PBE predicts that an isolated sheet of NiOCl (in the unit cell of CrOCl) (remark: doubtful) has an E_vac − EF of 6.17 eV.
PBEsol predicts that Pb2ZrBa3O9 in No. 164 has a ρ_calc of 7.705 g/cc, an average distance from each atom to its closest neighbor of 2.276 angstrom, a lattice constant a of 5.997 angstrom, a unit-cell parameter c of 7.347 angstrom and a mean distance d_avg of the 6 nearest atoms from the Pb site of 2.146 angstrom.
MACE-MPA-0 (machine-learned potential) gives Al2CuAg in No. 25 a formation energy of -0.06 eV atom⁻¹.
SevenNet-0 (machine-learned potential) predicts that ZnMgAsF in No. 156 (remark: without LO-TO splitting) has an ω_max(Γ) of 287 cm^-1.
LDA predicts that WMoTe4 in P-6m2 has a compression modulus of 46 GPa.
PBEsol gives HfWTi2O8 in Cmmm (-2% uniaxial strain along [100]) a magnetic moment of 0.11 μ_B/atom.
MACE-MPA-0 (machine-learned potential) gives CuCd5O6 in P31m a mean atomic volume of 16.1 Å³ per atom.
PBE gives alpha-NaOH in Cmcm (+5.4% shear strain between [100] and [010]) an average electron effective mass of 0.49 m_0.